compound; symmetry; case; method; result
CdPt₂Sr₂; Immm, No. 71; [100], [010] shear strain component = +4.5%; r²SCAN; "density of electronic states g(E) within roughly 0.2 eV on either side of the Fermi level 0.422 states/eV per atom; E_strain 5.788 meV per atom; shearing stress (τ) 1.671 GPa"
bcc Na; -; -; WC; "density of electronic states g(E) within roughly 0.2 eV on either side of the Fermi level 0.462 states/eV per atom; mean Fermi speed 10.66 10⁵ m/s"
NaTl-type ZnLi; Fd-3m, No. 227; -; RPBE; "density of electronic states g(E) within roughly 0.2 eV on either side of the Fermi level 0.325 states/eV per atom; mean Fermi speed 9.812 10⁵ m/s"
CoRuB₂; P2₁/m, No. 11; -; revTPSS; density of electronic states g(E) within roughly 0.2 eV on either side of the Fermi level 0.849 states/eV per atom
IrRhO₄; Cmmm, No. 65; [100], [001] shear strain component = +3.38%; LAK; density of electronic states g(E) within roughly 0.2 eV on either side of the Fermi level 0.514 states/eV per atom
B27 TiSi; -; -; MS2; density of electronic states g(E) within roughly 0.2 eV on either side of the Fermi level 0.279 states/eV per atom
GeSn₅; P3m1, No. 156; uniaxial strain ∥ [0001]: -3%; RPBE; "density of electronic states g(E) within roughly 0.2 eV on either side of the Fermi level 0.094 states/eV per atom; E_strain 6.809 meV per atom; uniaxial stress σ (positive in tension) -2.013 GPa"
WAs₂; C2/m, No. 12; -2.4% biaxial strain parallel to (010); PW91; density of electronic states g(E) within roughly 0.2 eV on either side of the Fermi level 0.408 states/eV per atom